Compound & Symmetry & Theory & Result \\
\hline
cubic LiTl2InF6 & Fm-3m, No. 225 & HSE06 & computed smallest valence-to-conduction band separation at the same k-point 5.14 eV; computed E_g (with SOC) 4.98 eV \\
monoclinic K2Sr3I8 & C2/m, No. 12 & HSE06 & computed smallest valence-to-conduction band separation at the same k-point 5.10 eV \\
Re2SeS3 & P-1 & HSE06 & computed smallest valence-to-conduction band separation at the same k-point 1.76 eV \\
NaCl-type lanthanum nitride & - & r2SCAN & computed smallest valence-to-conduction band separation at the same k-point 0.20 eV \\
Bi6O8S & R-3 & HSE06 & computed smallest valence-to-conduction band separation at the same k-point 3.18 eV \\
orthorhombic TlHgSbTe3 & Cmc2_1, No. 36 & HSE06 & computed smallest valence-to-conduction band separation at the same k-point 0.91 eV \\